Computed values

When Ag diffusion along the coincidence interface of Cu(111) with C-terminated 3C-SiC(-1-1-1) (coincidence-site match of 13:9 surface cells, θ = 13.9°, SiC strain -1.4%, -1.4%) is calculated with r²SCAN (remark: this method missed its lab check; an idealized interface), the migration barrier of the pair of substitutional Ag and a vacancy on Cu sites (along [-101]) is 0.88 eV and the migration barrier of the pair of substitutional Ag and a vacancy on Cu sites (along [1-21]) is 0.88 eV.